compound  symmetry  system  method  remark  result
Li2MgZnN2  R3m  neutral Zn-on-N antisite (next to 4 Li, 3 Mg and 1 Zn), 24-atom cell  HSE06  doubtful  calculated maximum bandgap in the neighbourhood of the Fermi energy 0.872 eV; M_tot per cell 1 μB
MgCu2SiSe4  Pmn21  -  BEEF-vdW  -  calculated maximum bandgap in the neighbourhood of the Fermi energy 1.030 eV; calculated HOMO-LUMO gap 1.030 eV